Simulation summary

According to vdW-DF-C09, Ca3MgLa2Pt4 (C222, no. 21) (remark: doubtful: it includes the strain energy of another functional's geometry) has a mixing energy relative to Mg2LaPt2 and Ca2LaPt2 in the I4/mmm structure of 4.835 meV atom⁻¹.